First-principles data

RPBE//rev-vdW-DF2 predicts that the reaction Ru(C2H5)Cp(CO)2* → Ru(CH3CH)Cp(CO)2* + H* on Ru(0001) precovered with 3.1 C2H5 per nm² (A = 1.59 nm²) (remark: the barrier may be too high, as the path starts above the reactants' lowest state) has an apparent activation energy relative to the gas-phase reactant of 1.06 eV and a transition-state energy relative to that on the clean surface, both referenced to the gas phase of 0.94 eV.